DFT results

Compound & System & Functional & Remark & Result \\
\hline
the gas-phase reaction RuCl3 → RuCl2 + Cl & - & a collision-limit estimate on ωB97M-V//PBE0-D3(BJ) & not checked against measurements; spin-orbit coupling is treated only roughly & upper bound on log10(k∞/s⁻¹) at 200 °C -10.0; upper bound on log10(k∞/s⁻¹) at 300 °C -5.6; upper bound on log10(k∞/s⁻¹) at 400 °C -2.5 \\
gas-phase reaction Ni(acnac)2 → Ni(acnac) + acnac & acnac: 4-methylamino-3-penten-2-onato & a collision-limit estimate on PBE0-D3(BJ) & not checked against measurements; a ground state's spin is unsure & upper bound on log10(k∞/s⁻¹) at 200 °C -18.9; upper bound on log10(k∞/s⁻¹) at 300 °C -11.9; upper bound on log10(k∞/s⁻¹) at 400 °C -7.1 \\
gas-phase reaction ZrCl3(hfac) → ZrCl3 + hfac & hfac: hexafluoroacetylacetonato & a collision-limit estimate on ωB97M(2)//PBE0-D3(BJ) & not checked against measurements & upper bound on log10(k∞/s⁻¹) at 200 °C -34.0; upper bound on log10(k∞/s⁻¹) at 300 °C -24.4; upper bound on log10(k∞/s⁻¹) at 400 °C -17.7 \\
the gas-phase reaction TaCl4(Me-amd) → TaCl4 + Me-amd & Me-amd: N,N'-dimethylacetamidinato & a collision-limit estimate on PBE0-D3(BJ) & not checked against measurements & upper bound on log10(k∞/s⁻¹) at 200 °C -21.5; upper bound on log10(k∞/s⁻¹) at 300 °C -14.3; upper bound on log10(k∞/s⁻¹) at 400 °C -9.2 \\
gas-phase reaction Ru(CO)4(N2) → Ru(CO)4 + N2 & - & a collision-limit estimate on PBE0-D3(BJ) & not checked against measurements; at the collision or kT/h limit & upper bound on log10(k∞/s⁻¹) at 200 °C 13.0 \\
the gas-phase reaction PbBr3 → PbBr2 + Br & - & a collision-limit estimate on PBE0-D3(BJ) & not checked against measurements & upper bound on log10(k∞/s⁻¹) at 200 °C 6.0; upper bound on log10(k∞/s⁻¹) at 300 °C 7.8; upper bound on log10(k∞/s⁻¹) at 400 °C 9.0 \\
the gas-phase reaction RuI2 → RuI + I & - & a collision-limit estimate on ωB97M-V//PBE0-D3(BJ) & not checked against measurements; unsure, as CCSD(T) disagrees; spin-orbit coupling is treated only roughly & upper bound on log10(k∞/s⁻¹) at 200 °C -9.8; upper bound on log10(k∞/s⁻¹) at 300 °C -5.2; upper bound on log10(k∞/s⁻¹) at 400 °C -2.0 \\
gas-phase reaction GaMe2(NH2) → GaMe2 + NH2 & - & a collision-limit estimate on r2SCAN-D4//PBE0-D3(BJ) & not checked against measurements & upper bound on log10(k∞/s⁻¹) at 200 °C -22.7; upper bound on log10(k∞/s⁻¹) at 300 °C -15.6; upper bound on log10(k∞/s⁻¹) at 400 °C -10.7 \\